Simulation summary

DFT-r2SCAN gives a-Ge0.33Te0.35Se0.32 (remark: a learned potential made the glass) an εs of 16.709.
DFT-r2SCAN predicts that a-Ta0.56Mg0.26Hf0.11Zr0.07O2.02 (remark: a learned potential made the glass) has an εs of 17.056.
DFT-r2SCAN gives a-HfZrLaOxNy (Hf:Zr:La = 58:28:14, O:N = 56:44) (remark: a learned potential made the glass) an εs of 25.737.
DFT-r2SCAN predicts that a-Zr0.63Y0.37O1.815 (remark: a learned potential made the glass) has an εs of 23.109.
DFT-r2SCAN predicts that a-HfAlSiOxNy (Hf:Al:Si = 41:39:20, O:N = 55:45) (remark: a learned potential made the glass) has an εs of 15.416.
DFT-r2SCAN predicts that a-Ge0.35Te0.29Se0.36 (remark: a learned potential made the glass) has an εs of 16.279.
DFT-r2SCAN gives a-Si0.53Ba0.38Y0.09O1.575 (remark: a learned potential made the glass) an εs of 10.503.
DFT-r2SCAN gives amorphous Al51Si49 oxynitride with 37% N (remark: a learned potential made the glass) an εs of 7.405.
DFT-r2SCAN predicts that amorphous As21Ge18Se61 (remark: a learned potential made the glass) has an εs of 9.368.
DFT-r2SCAN gives a-SiMgOxNy (Si:Mg = 72:28, O:N = 59:41) (remark: a learned potential made the glass) an εs of 7.788.
DFT-r2SCAN predicts that a-Zn0.64In0.36O1.18 (remark: a learned potential made the glass) has an εs of 13.815.
DFT-r2SCAN predicts that hydrogenated amorphous silicon, with 10% H (remark: a learned potential made the glass) has a low-frequency dielectric constant of 13.69 and an ion-clamped dielectric constant of 13.16.
DFT-r2SCAN predicts that a-Ta0.5Hf0.24La0.2W0.06O2.21 (remark: a learned potential made the glass) has an εs of 18.561.
DFT-r2SCAN gives a-O0.5714Al0.2857Mg0.1429 (remark: a learned potential made the glass) a low-frequency dielectric constant of 8.49 and an ion-clamped dielectric constant of 2.80.
DFT-r2SCAN gives a-In0.05As0.32Se0.63 (remark: a learned potential made the glass) an εs of 13.163.
r²SCAN+rVV10 predicts that a-Sb0.33S0.67 (remark: a learned potential made the glass) has an ε(0) of 24.3.
DFT-r2SCAN gives a-Sn0.44In0.29Ga0.27O1.72 (remark: a learned potential made the glass) an εs of 14.741.
DFT-r2SCAN gives a-Ge0.38Se0.57S0.05 (remark: a learned potential made the glass) an εs of 11.060.
DFT-r2SCAN predicts that a-AlLaOxNy (Al:La = 54:46, O:N = 80:20) (remark: a learned potential made the glass) has an εs of 17.775.
DFT-r2SCAN gives a-As0.38S0.62 (remark: a learned potential made the glass) an εs of 8.442.
DFT-r2SCAN gives a-Nb0.53Ba0.27Si0.2O1.995 (remark: a learned potential made the glass) an εs of 14.756.
DFT-r2SCAN gives a-Si0.52Na0.31Ti0.17O1.535 (remark: a learned potential made the glass) an εs of 6.538.
DFT-r2SCAN gives a-Ta0.47W0.2Ti0.11Te0.22O2.435 (remark: a learned potential made the glass) an εs of 19.730.
DFT-r2SCAN predicts that a-SiCaOxNy (Si:Ca = 65:35, O:N = 78:22) (remark: a learned potential made the glass) has an εs of 9.004.
DFT-r2SCAN predicts that a-Ge0.31Sb0.23Te0.24Se0.22 (remark: a learned potential made the glass) has an εs of 25.088.
DFT-r2SCAN predicts that amorphous Ge39Se33S28 (remark: a learned potential made the glass) has an εs of 11.007.
DFT-r2SCAN gives a-SiMgOxNy (Si:Mg = 95:5, O:N = 5:95) (remark: a learned potential made the glass) an εs of 8.334.
DFT-r2SCAN gives amorphous In61Hf28W11 oxide (remark: a learned potential made the glass) an εs of 17.070.
DFT-r2SCAN predicts that a-Hf0.65Al0.3Sr0.05O1.8 (remark: a learned potential made the glass) has an εs of 15.276.
DFT-r2SCAN gives amorphous Hf52Y27Si21 oxide (remark: a learned potential made the glass) an εs of 15.443.
DFT-r2SCAN gives a-SiCaOxNy (Si:Ca = 56:44, O:N = 69:31) (remark: a learned potential made the glass) an εs of 10.078.
DFT-r2SCAN predicts that amorphous Si63Ca25B12 oxide (remark: a learned potential made the glass) has an εs of 5.803.